{"formula": "bare Cu(111)", "case": "HfCl4 adsorbed on a full inhibitor layer of acetic acid (bound by AcOH → C2H3O2* + ½ H2; 6.7 per nm²), 1.48 nm² cell, gas at 10 Pa", "xc": "transition-state theory on rev-vdW-DF2//r2SCAN+rVV10", "remark": "not checked against measurements; the inhibitors move aside, over an unknown barrier; with estimated vibrations", "lg θ_eq for molecular adsorption at 250 °C, with no reactions considered": -6.0}
{"formula": "amorphous Al₂O₃ with 7.2 OH per nm², carrying the product of O-H* + MoO₂Br₂ → O-MoO₂Br* + HBr", "case": "reaction MoO2Br* + H2 → MoHOBr(OH)*, 1.11 nm² cell", "xc": "rev-vdW-DF2//r2SCAN+rVV10", "remark": "not checked against measurements; one patch of a glass that a learned potential made; the slab has a lower form", "energy barrier with respect to the adsorbed state [eV]": 1.74, "E_TS − E(separated reactants) [eV]": 1.64, "reaction energy to the adsorbed products, relative to the separated reactants [eV]": 0.46}